{"compound": "CoAl3O6", "space_group": "Cm, no. 8", "method": "r²SCAN", "mean atomic volume [A^3/atom]": 9.3}